Calculated properties

Calculations on hexagonal Zr$_{3}$Hf (P$\bar{6}$m2, #187) with SevenNet-0 (machine-learned potential) yield an elastic constant C$_{11}$ of 103.3 GPa, an elastic constant C$_{12}$ of 85.72 GPa, an elastic constant C$_{13}$ of 93.80 GPa, an elastic constant C$_{33}$ of 91.44 GPa and an elastic constant C$_{44}$ of 13.16 GPa.